compound, space group, functional, highest Gamma-point phonon wavenumber of the calculated cell [1/cm], InAs–InP mixing energy (F-43m endmembers as reference) [meV atom⁻¹]
cubic ordered InAs0.25P0.75, P-43m, GFN1-xTB (tight binding), 329.7, -19.45